DFT results

K4PaNp3O12 (potassium protactinium neptunium oxide) (C2/m); r²SCAN; calculated band gap: 0.60 eV
Sr2TcO4 (I4/mmm); HSE; calculated band gap: 2.81 eV
Sr2RhO5 (Pnma); HSE; calculated band gap: 1.55 eV
Sr6Si5N2 (Pmmn); r²SCAN; calculated band gap: 0.00 eV
Ag6GeO4(SO4) (I41/amd); HSE; calculated band gap: 0.78 eV
Ba6AuP2N (P21/c); HSE; calculated band gap: 0.00 eV
TaMnPt2 intermetallic (P4/mmm); r²SCAN; calculated band gap: 0.00 eV
CsBiMgSe3 (cesium bismuth magnesium selenide) (P21/m); HSE; calculated band gap: 2.24 eV
K3(CO3)F (R-3c); GW (G0W0 from r2SCAN); calculated band gap: 7.65 eV
K2S2O8 (potassium persulfate) (P-1); HSE; calculated band gap: 6.33 eV
Ba2NiPtO6 (barium nickel platinum oxide) (P-3m1); HSE; calculated band gap: 2.49 eV
Sr2Zn4In3Ge (P-4m2); r²SCAN; calculated band gap: 0.00 eV
MnGa2PuO8 (manganese gallium plutonium oxide) (Cmmm); HSE; calculated band gap: 1.87 eV
RbEu2Cl6 (rubidium europium chloride) (P-31m); r2SCAN+rVV10; calculated band gap: 0.00 eV
RbReO2F4 (P-421m); HSE; calculated band gap: 5.09 eV
Ba2ZnN2 (barium zinc nitride) (I4/mmm); GW (G0W0 from r2SCAN); calculated band gap: 1.42 eV
y-yttrium disilicate; GW (G0W0 from r2SCAN); calculated band gap: 7.56 eV
La7ReBr12 (lanthanum rhenium bromide) (R-3); r2SCAN+rVV10; calculated band gap: 0.00 eV
SmCu2Sn2 (P4/nmm); r²SCAN (remark: 4f levels left out); calculated band gap: 0.00 eV
Rb3Zn2PdF9 (rubidium zinc palladium fluoride) (P-3m1); HSE; calculated band gap: 3.69 eV
Hf2RuPdSb2 (hafnium ruthenium palladium antimonide) (I-42d); HSE; calculated band gap: 1.13 eV
Tl2Ag2US4 (thallium silver uranium sulfide) (C2/m); HSE; calculated band gap: 1.84 eV
K2CrBr4 (potassium chromium bromide) (P4/mmm); HSE; calculated band gap: 4.23 eV
Pu2HCl8 (P-1); HSE; calculated band gap: 0.34 eV